First-principles data

Crystal; Space group; Theory; Result
La2FeIr4P3; P-4m2; r²SCAN; "mean Bader basin volume V_Bader of La 18.9 Å³; mean Bader basin volume V_Bader of Fe 11.0 Å³; mean Bader basin volume V_Bader of Ir 19.4 Å³; mean Bader basin volume V_Bader of P 14.7 Å³"
Al4CuNi3; P4/mmm, No. 123; r²SCAN; "elastic constant C11 220 GPa; elastic constant C12 141 GPa; elastic constant C13 141 GPa; elastic constant C33 211 GPa; elastic constant C44 129 GPa; elastic constant C66 130 GPa"
Zn3IrSc4; P4/mmm, No. 123; r²SCAN; "imaginary part of the interband dielectric function at 3 eV 11; imaginary part of the interband dielectric function at 5 eV 11"
Pt3Gd5; P63/mcm, No. 193; r²SCAN; volume 25 Å3/atom